Calculated properties

compound & case & method & d(Ge–P) at the TS (bond formed) [Å] & d(H–Ge) at the TS (bond formed) [Å] & TS bond length of the Ge–H bond that is cleaved [Å] & lower bound on the magnitude of the imaginary frequency at the transition state [1/cm] \\
\hline
bare Ge(001)-2×1 surface & reaction GeH4(g) → GeH3* + H* (dissociative adsorption; GeH3 goes to the P atom and H to the Ge atom) at the two atoms of one dimer (bare Ge and bare P), 2.56 nm² cell & r²SCAN+rVV10 & 2.75 & 1.67 & 1.85 & 254 \\